First-principles data

* bond-breaking step CH₃OH* → CH₃O* + hydrogen adatom on ruthenium (0001) with a preadsorbed CH₃ density of 5.9 nm⁻², simulation cell of 1.02 nm² in the surface plane: optB88-vdW//rev-vdW-DF2 (remark: the same calculation in rev-vdW-DF2 missed its lab check on clean surfaces' barriers) E_a from the adsorbed reactant 0.58 eV, reverse activation energy relative to the separately adsorbed products 1.18 eV, E_TS(covered) − E_TS(clean), both relative to the gas phase -0.05 eV
* Al(C₂H₅)₂F* → Al(C₂H₅)F* + C₂H₅* on Al/Ru-terminated RuAl(110): rev-vdW-DF2 (remark: this method missed its lab check) E_a from the adsorbed reactant 0.07 eV, TS energy vs. gas-phase reactant -1.97 eV
* cyclo[C(CF₃)CHC(CF₃)OSiHO]* + * → cyclo[C(CF₃)CHC(CF₃)OSiO]* + H* over Ir(111): r2SCAN+rVV10//rev-vdW-DF2 (remark: the same calculation in rev-vdW-DF2 missed its lab check; the saddle is mainly another motion than the bond's breaking) E_a from the adsorbed reactant 0.84 eV
* reaction Mo(CH2CHCH2)Cp(CO)2* → MoCp(CO)2* + CH2CHCH2* on Mo(321) precovered with 1.8 (Cp) per nm², simulation cell of 1.67 nm² in the surface plane: rev-vdW-DF2 (remark: this method missed its lab check on clean surfaces' barriers; an adsorbate's ring lies on the surface, and has nearly left its metal; it may split as it lands; the barrier may be far too high, as the path may not begin at the reactant's lowest pose; DFT didn't follow the whole path) E_a from the adsorbed reactant 0.85 eV
* surface reaction CHCHCCHC_ads → CHCHCCH_ads + C_ads over Rh(100): r2SCAN+rVV10//rev-vdW-DF2 (remark: the same calculation in rev-vdW-DF2 missed its lab check) E_a from the adsorbed reactant 1.03 eV
* Al–CH₃CH(CH₂)CH₃ bond cleavage in Al(CH₃CH(CH₂)CH₃)(Cp)*, giving Al(Cp)* and CH₃CH(CH₂)CH₃*, on Al-terminated NiAl(100): rev-vdW-DF2 (remark: this method missed its lab check; an adsorbate's ring lies on the surface, and has nearly left its metal) E_a from the adsorbed reactant 0.59 eV
* reaction Mo((CH3)3CN)2(N(CH3)2)2* → Mo(CH3C(CH2)(CH3)N)((CH3)3CN)(N(CH3)2)2* + H* on Si-terminated tetragonal MoSi2(112) precovered with 3.6 I per nm², simulation cell of 1.65 nm² in the surface plane: r2SCAN+rVV10//rev-vdW-DF2 (remark: the same calculation in rev-vdW-DF2 missed its lab check on clean surfaces' barriers; the barrier may be too high, as the path starts above the reactants' lowest state) E_a from the adsorbed reactant 2.09 eV
* reaction C2H2* → 2 CH* on Al/Cu-terminated η2-CuAl(001) (axes b < c < a): r2SCAN+rVV10//rev-vdW-DF2 (remark: the same calculation in rev-vdW-DF2 missed its lab check) E_a from the adsorbed reactant 1.91 eV, TS energy vs. gas-phase reactant -0.15 eV
* reaction SiH3N(CH3)2* → N(CH3)2* + SiH3* on Si-terminated CoSi2(111) precovered with 3.4 acac per nm², 1.49 nm² cell, acac: acetylacetonate: RPBE//rev-vdW-DF2 (remark: the surface itself rearranges; the layer rearranges into a lower form than its reference; an adsorbed state may be short-lived; it may split as it lands; the layer has a lower arrangement that the search missed; counts from the reactant's rearranged layer; the top may be too high, as its layer is in a higher form than the reactant's; the reactant is unbound in this method, so this means little) E_a from the adsorbed reactant 3.67 eV
* reaction AlH3(N(CH3)3)* → AlH2(N(CH3)3)* + H* on Al/Ir-terminated IrAl(110) precovered with 3.9 Al per nm², simulation cell of 1.02 nm² in the surface plane: RPBE//rev-vdW-DF2 (remark: the surface itself rearranges; the barrier may be far too high, as the path may not begin at the reactant's lowest pose; the saddle has no imaginary mode on a rigid slab; an earlier saddle may be higher) E_a from the adsorbed reactant 0.08 eV
* Si₂H₆* dissociation to SiH₃SiH₂* + H* on the Co/Si termination of CoSi(100), Cp-precovered at 1.9 nm⁻², simulation cell of 1.56 nm² in the surface plane: optB88-vdW//rev-vdW-DF2 (remark: the same calculation in rev-vdW-DF2 missed its lab check on clean surfaces' barriers; it may split as it lands) E_a from the adsorbed reactant 0.21 eV
* transfer of a single fluorine atom from adsorbed Al(N(CH₃)₂)F₂ to the aluminum-terminated Ni₂Al₃(10-11) surface leaving adsorbed Al(N(CH₃)₂)F: optB88-vdW//rev-vdW-DF2 (remark: the same calculation in rev-vdW-DF2 missed its lab check) E_a from the adsorbed reactant 0.56 eV, TS energy vs. gas-phase reactant -2.45 eV